crystal; space group; theory; V/N [Å³/atom]
CdF₆Mg₂; No. 162; PBEsol; 12.3